Computed values

Compound & Space group & Case & Functional & net magnetization [μ_B/atom] \\
\hline
Ni4N & Pm-3m & biaxially strained by +1% in the (110) plane, cell otherwise fixed & LDA (VWN) & 0.25 \\